First-principles data

Task: estimate the DFT-r2SCAN result for an In atom (bonded to 5 O; 3.01 Å from the defect) at an O vacancy holding one H (charge +1; as H on metal; the missing O was bonded to 3 In and 1 Zn; nearest metals In at 2.2 Å, In at 2.5 Å, Zn at 2.5 Å, In at 2.5 Å and In at 3.0 Å) in amorphous mixed oxide of indium, gallium and zinc in the atomic proportions 1:3:6 (remark: such values missed their lab check, which had only other elements; a learned potential made the glass).
Answer: ¹¹⁵In quadrupole coupling C_Q (eQV_zz/h) -184 MHz and quadrupolar asymmetry parameter ηQ 0.65